DFT results

1. wurtzite ZnO in P6_3mc, zinc monovacancy neighboring silver at the zinc position, charge 0, spin 1/2, about Cs symmetry, nucleus: Zn with 4 O at 1.96 to 1.98 Å, 4.39 Å from the atom with the most spin, mean of 2 alike: r²SCAN on HSE06 geometries (remark: the sign means little, as η is near 1) ⁶⁷Zn electric quadrupole coupling e²qQ/h -2.63 MHz